DFT results

1. amorphous In-Ga oxide (In:Ga = 1:5), O atom (bonded to 3 Ga; 3.86 Å from the defect) at interstitial H (charge +1; as a hydroxyl; nearest metals Ga at 2.5 Å, In at 2.6 Å, Ga at 2.6 Å, Ga at 2.7 Å and In at 2.8 Å): r²SCAN (remark: not checked against measurements; a learned potential made the glass; without the cell's charged background, about 0.2 eV higher per unit of positive charge; with the core hole its sign may differ) initial-state O 1s binding-energy shift (relative to its element's mean in the defect-free film) 0.42 eV, initial-state O 1s binding-energy shift (relative to the same atom without the defect) 0.25 eV